Calculated properties

PET-OMat-S (machine-learned potential) run on Heusler TiCo2Sn [Fm-3m], -1% uniaxial strain along [110] finished: energy relative to the unstrained cell = 1.036 meV/atom, uniaxial stress, positive in tension = -2.320 GPa
PET-MAD-S 1.6+D3(BJ) (machine-learned potential) run on rhombohedral InGaZnO4 [R3m], +1.6% uniaxial strain along [11-20] finished: energy relative to the unstrained cell = 1.409 meV/atom, uniaxial stress, positive in tension = 2.480 GPa
DFT-r2SCAN run on MgCdSe2 [R3m], -0.5% biaxial strain in the (10-10) plane finished: energy relative to the unstrained cell = 0.307 meV/atom, mean in-plane stress, positive in tension = -0.358 GPa
rigid-ion Morse (force field) run on tetragonal SnSiO4 [P-42_1m], -0.75% biaxial strain in the (001) plane finished: energy relative to the unstrained cell = 1.631 meV/atom, mean in-plane stress, positive in tension = -3.518 GPa
EAM (force field) run on ZrTi2 [P6/mmm], +1.5% biaxial strain in the (0001) plane finished: energy relative to the unstrained cell = 6.139 meV/atom, mean in-plane stress, positive in tension = 3.266 GPa
PET-OMat-S (machine-learned potential) run on tetragonal Mn2PtPd5 [P4/mmm], -1.6% biaxial strain in the (110) plane finished: energy relative to the unstrained cell = 6.241 meV/atom, mean in-plane stress, positive in tension = -4.229 GPa
EAM (force field) run on cubic Fe5Co3 [Im-3m], -3% biaxial strain in the (111) plane finished: energy relative to the unstrained cell = 27.11 meV/atom, mean in-plane stress, positive in tension = -13.15 GPa
MACE-MPA-0 (machine-learned potential) run on orthorhombic PtNiSi2 [Pmn2_1], +3% biaxial strain in the (010) plane finished: energy relative to the unstrained cell = 15.92 meV/atom, mean in-plane stress, positive in tension = 5.939 GPa
CHGNet 0.3.0 (machine-learned potential) run on trigonal NiAgIn [P3m1], +1% uniaxial strain along [1-100] finished: energy relative to the unstrained cell = -0.348 meV/atom, uniaxial stress, positive in tension = -0.484 GPa
DFT-r2SCAN run on orthorhombic MgZnSn4O10 [Amm2], +2% biaxial strain in the (001) plane finished: energy relative to the unstrained cell = 8.234 meV/atom, mean in-plane stress, positive in tension = 5.154 GPa
PET-OMAD-S (machine-learned potential) run on orthorhombic Mg14SiBi [Amm2], -0.75% biaxial strain in the (001) plane finished: energy relative to the unstrained cell = 0.557 meV/atom, mean in-plane stress, positive in tension = -0.531 GPa
Stillinger-Weber (force field) run on WSSe, free-standing 2D crystal, -0.75% uniaxial strain along a shortest lattice vector finished: energy relative to the unstrained cell = 0.636 meV/atom, uniaxial stress, positive in tension = -0.921 N/m
PET-OMat-S (machine-learned potential) run on ZrTiSi2 [Pmn21], +1% biaxial strain in the (010) plane finished: energy relative to the unstrained cell = 2.484 meV/atom, mean in-plane stress, positive in tension = 2.501 GPa
CHGNet 0.3.0 (machine-learned potential) run on Ba4AlFeNb2O12 [Amm2], +1.5% uniaxial strain along [010] finished: energy relative to the unstrained cell = 1.510 meV/atom, uniaxial stress, positive in tension = 2.495 GPa
SevenNet-0 (machine-learned potential) run on monoclinic CdFeSe2 [Cm], +1.5% shear strain between [001] and [010] (remark: doubtful) finished: energy relative to the unstrained cell = 0.152 meV/atom, shear stress = 0.140 GPa
DFT-PBE run on w-BN [P6_3mc], +2% biaxial strain in the (10-10) plane, other dimensions held finished: energy relative to the unstrained cell = 14.51 meV/atom, mean in-plane stress, positive in tension = 18.63 GPa
PET-OMAD-S (machine-learned potential) run on Si4C3Ge [Cm], +1% uniaxial strain along [001] finished: energy relative to the unstrained cell = 1.174 meV/atom, uniaxial stress, positive in tension = 2.783 GPa
PET-MAD-S 1.6+D3(BJ) (machine-learned potential) run on triclinic Zr2Br3Cl5 [P1], +2% biaxial strain in the (001) plane, other dimensions held finished: energy relative to the unstrained cell = 2.220 meV/atom, mean in-plane stress, positive in tension = 0.559 GPa
PET-OMat-S (machine-learned potential) run on orthorhombic Na4SeSO8 [F222], -2.4% uniaxial strain along [100] finished: energy relative to the unstrained cell = 1.434 meV/atom, uniaxial stress, positive in tension = -1.458 GPa
MACE-MPA-0 (machine-learned potential) run on Ti5Al2C3 [R-3m], +2% biaxial strain in the (0001) plane finished: energy relative to the unstrained cell = 11.53 meV/atom, mean in-plane stress, positive in tension = 6.744 GPa
GFN1-xTB (tight binding) run on Ga3Al4PAs6 [Cm], +2% biaxial strain in the (100) plane finished: energy relative to the unstrained cell = 6.717 meV/atom, mean in-plane stress, positive in tension = 2.315 GPa
GFN1-xTB (tight binding) run on W4S5Se3 [Pm], +0.5% biaxial strain in the (001) plane finished: energy relative to the unstrained cell = 0.626 meV/atom, mean in-plane stress, positive in tension = 1.119 GPa
Tersoff (force field) run on orthorhombic GeSi15 [Amm2], -2.4% biaxial strain in the (010) plane, other dimensions held finished: energy relative to the unstrained cell = 17.59 meV/atom, mean in-plane stress, positive in tension = -6.152 GPa
BLYP run on tetragonal MgScS2I [I-4m2], +0.75% biaxial strain in the (001) plane finished: energy relative to the unstrained cell = 0.439 meV/atom, mean in-plane stress, positive in tension = 0.369 GPa